DFT results

Task: estimate the hybrid DFT (HSE06) result for Ni hopping between interstitial positions in wurtzite GaN (path: the lowest for long-range travel within one plane, charge 0) (remark: not checked against measurements).
Answer: lowest principal value of the saddle's elastic dipole less the ground state's orientation average (positive if it expands the crystal) -3.9 eV, middle principal value of the saddle's elastic dipole less the ground state's orientation average (positive if it expands the crystal) -0.1 eV and highest principal value of the saddle's elastic dipole less the ground state's orientation average (positive if it expands the crystal) 5.1 eV

Q: What does RPBE//rev-vdW-DF2 give for the reaction Ni(tmeda)Cl* → NiCl* + tmeda* on Al/Ni-terminated NiAl(110) (tmeda: tetramethylethylenediamine) (remark: this method puts whole depositions too far uphill)?
A: The reaction energy (each species adsorbed separately) is 0.32 eV.

Q: What does r²SCAN+rVV10 give for the reaction C=C + H2O → C(OH)-CH of one molecule with one C=C bond in hydrogenated amorphous carbon (a-C:H) with 36% H (modelled as C96H54) (at one 1.34 Å bond picked as typical, with the attacked C bonded to 1 H and 2 C, and the double bond's other C to 1 H and 2 C at angles of 119° and 121° to the bond) (remark: not checked against measurements; the glass is a bond-switching model)?
A: The energy of the molecule beside the bond before it reacts (relative to the free gas and the empty glass) is 0.05 eV.

Q: What does CCSD(T)//ωB97X-D3(BJ) give for F⁻ production by DEA to gas-phase ScOF with ScO as the neutral fragment (remark: not checked against measurements)?
A: The thermochemical threshold energy at 0 K is 2.70 eV.

Q: What does PBE0-D3(BJ) on r²SCAN+rVV10 geometries give for the reaction Si-N + H2 → Si-H + H-N of one molecule with one Si-N bond in silicon-rich a-SiN:H ([H] = 13 at.%, cell composition Si₅₂N₅₆H₁₆) (for one representative 1.71 Å Si–N bond, attacked Si coordinated by 4 N, leaving N by 3 Si, at 105° and 117° to the breaking bond) (remark: the glass is a bond-switching model)?
A: The calculated gap of the cell at Γ (before the molecule comes) is 3.99 eV and the calculated gap of the cell at Γ (with the molecule beside it, before it reacts) is 4.00 eV.

Q: What does DFT (r2SCAN) give for a Zn atom (with a share of the trapped electrons; neighbours O at 1.84, 2.06 and 2.11 Å; nearest metal In at 2.43 Å; 3.86 Å from the defect) at an O vacancy holding one H (charge -1; as H on metal; the missing O was bonded to 3 In and 1 Ga; nearest metals Ga at 1.9 Å, In at 2.6 Å, In at 2.7 Å, In at 3.1 Å and Ga at 3.2 Å) in low-density amorphous InGaZnO₄ (5.53 g/cm³) (remark: a learned potential made the glass; metals trap two of the electrons, and in HSE06 such forms are almost never as stable as charge +1; includes a lasting rearrangement of the glass)?
A: The gain of s electrons in the atom's sphere (relative to the same atom without the defect) is 0.11.

Task: estimate the B2GP-PLYP-D3(BJ)//ωB97X-D3(BJ) result for the gas-phase DEA reaction CFBr₂ + e⁻ → CFBr⁻ + Br (remark: not checked against measurements).
Answer: thermochemical threshold energy at 0 K 0.61 eV

Q: What does optB88-vdW//rev-vdW-DF2 give for the reaction cyclo[CH(O)CH2CHCHCHCHCH2CH]* → cyclo[C(O)CH2CHCHCHCHCH2CH]* + H* on Cu(111) (remark: not checked against measurements)?
A: The reaction energy (each species adsorbed separately) is -0.29 eV.

Task: estimate the optB88-vdW//rev-vdW-DF2 result for SiClF(a) → SiF(a) + Cl(a) on the Si-terminated (112) face of the tetragonal polymorph of WSi₂ (remark: not checked against measurements; the surface itself rearranges).
Answer: reaction energy (each species adsorbed separately) -0.07 eV

Task: estimate the RPA@PBEsol//r²SCAN+rVV10 result for bare m-HfO₂(001) with adsorbed NH₃ (coverage 0.95 × 10¹⁴ cm⁻², molecular state) (remark: not checked against measurements; the surface is metastable, as it has a lower form).
Answer: adsorption energy (negative if bound) -1.52 eV

Q: What does ωB97X-D3(BJ) give for gaseous HfCl3(OPh)⁺ (doublet, cation of: trichloro(phenoxo)hafnium)?
A: The zero-point energy is 2.673 eV.

Task: estimate the ωB97M-V/C-PCM//B3LYP-D4 with no outer waters result for the solution-phase reaction HF + [Sn(OH)₆]²⁻ → H₂O + [SnF(OH)₅]²⁻ (solvent: water) (remark: not checked against measurements, and ωB97M-V/SMD's mean absolute error on binding constants is 8.1 log units).
Answer: log10 of the equilibrium constant at 25 °C 12.2

Q: What does r²SCAN+rVV10 give for a parallel bilayer of WS2 sliding from AbA BcB to AbA CaC stacking (at -2% biaxial strain, sites lettered from the bottom, anions in capitals) (remark: not checked against measurements)?
A: The lattice constant (fixed at the lone layer's with this strain) is 3.110 Å, the change in the electrostatic potential step (vacuum above minus below) is 93.8 mV, the switchable 2D polarization (half the magnitude of the change in the vertical dipole per area) is 0.415 pC/m, the interlayer binding energy is 22.15 meV/Å², the sliding barrier is 12.68 meV per unit cell and the sliding barrier per area is 1.514 meV/Å².

Q: What does r²SCAN-D4//ωB97X-D3(BJ) give for the gas-phase reaction MoCl5 + HOSiH2OSiH2OH → Mo(OSiH2OSiH2OH)Cl4 + HCl (second reactant: a molecular model of a pair of neighbouring silanols; surface modeled: silica) (remark: not checked against measurements; a proton relay through the neighboring OH wasn't searched, and can be far lower)?
A: The activation enthalpy at 298 K (from separated reactants, doublet path) is -16.2 kJ/mol.

Task: estimate the ωB97M-V//ωB97X-D3(BJ) result for the gas-phase dissociative electron attachment e⁻ + Sr(C5Me5) → Sr + C5Me5⁻ (remark: not checked against measurements).
Answer: thermochemical threshold energy at 0 K 1.19 eV

Task: estimate the ωB97M-V//ωB97X-D3(BJ) result for gaseous HfCl2(OEt) (name: dichloro(ethoxo)hafnium).
Answer: Hf 5d share of the extra electron's orbital in the relaxed anion 48 %, Hf 6s share of the extra electron's orbital in the relaxed anion 44 %, share of the extra electron's orbital in the relaxed anion that lies outside the free atoms' occupied shells 6 % and root-mean-square radius of the extra electron's orbital in the relaxed anion 2.1 Å

Q: What does CCSD(T) with measured sublimation enthalpies give for the reaction Rh(CH2CHCH2)3(g) + 18 N2O(g) → Rh(s) + 9 CO2(g) + 15/2 H2(g) + 18 N2(g)?
A: The reaction enthalpy at 298 K is -55.13 eV.

Task: estimate the BEEF-vdW on rev-vdW-DF2 geometries result for an ordered monolayer of the carboxylic acid C3H6O2 (R-COOH → RCOO* + ½ H2, R = ethyl) on clean cobalt (0001) surface (remark: this kind of calculation missed its lab check).
Answer: packing density with the lowest energy per molecule (out of 3.81, 4.76 and 5.44) 4.76 molecules/nm²

Task: estimate the DFT (r2SCAN) result for H interstitial at the (111) CTB in cubic Ru (Fm3̄m) (remark: not checked against measurements).
Answer: segregation energy (on the lowest site in the fault, negative if bound) 0.169 eV and segregation energy (on the lowest site near the fault, negative if bound) 0.015 eV

Q: What does ωB97X-D3(BJ) give for the vapor-phase conversion of SiCl(CH₃)₃ and Al(CH₃)₃ into Si(CH₃)₄ and Al(CH₃)₂Cl by exchange of ligands?
A: The reaction entropy at 298 K and 1 bar is -11.4 J/(mol K) and the zero-point contribution to the reaction enthalpy is 4.0 kJ/mol.

Q: What does PBE0-D4//rev-vdW-DF2 give for solid Nb(NEt2)5 (molecular solid, space group P1, 3 formula units in the primitive cell) (remark: the same calculation in rev-vdW-DF2 missed its lab check on differences between like compounds)?
A: The static sublimation energy (no vibrations) is 108.9 kJ/mol, the sublimation enthalpy at 298 K (estimated as the static energy minus 2RT) is 103.9 kJ/mol and the D4 dispersion part of the static sublimation energy is 132.4 kJ/mol.

Task: estimate the transition-state theory on rev-vdW-DF2//r²SCAN+rVV10 result for bis(2,4-dimethylpentadienyl)ruthenium adsorbed on a-TiO₂ slab with 4.1 surface OH per nm² (surface cell area 1.46 nm²) (remark: not checked against measurements; one patch of a glass that a learned potential made).
Answer: Arrhenius activation energy of molecular desorption (250 °C) 0.97 eV, log10 of the rate constant of molecular desorption in s⁻¹ (150 °C) 6.1, log10 of the rate constant of molecular desorption in s⁻¹ (250 °C) 8.4, log10 of the rate constant of molecular desorption in s⁻¹ (350 °C) 9.8 and log10 of the rate constant of molecular desorption in s⁻¹ (450 °C) 10.9

Task: estimate the r²SCAN+rVV10 result for a 5-atom Ru nucleus on low-cristobalite SiO₂(101) covered with 4.9 NH₂ per nm² (most stable isomer not lying flat on the surface) (remark: may include a change of the surface itself; the surface is metastable, as it has a lower form).
Answer: shortest Ru-Ru distance within the cluster 2.25 Å, shortest distance to a surface N atom 2.24 Å, net Bader charge on the cluster -0.13 e, net Hirshfeld spin moment on the cluster 2.0 μB and adhesion energy against the free cluster frozen in this shape (positive if bound) 3.20 eV

Q: What does ωB97X-D3(BJ) give for gaseous CuH(acac)⁻ (singlet, anion of: (acetylacetonato)hydridocopper)?
A: The Cu-H distance (center to ligand) is 1.536 Å, the shortest Cu-O distance (center to ligand) is 2.009 Å, the longest Cu-O distance (center to ligand) is 2.325 Å, the smallest H-Cu-O angle is 121 degrees, the largest H-Cu-O angle is 155 degrees and the O-Cu-O angle is 84 degrees.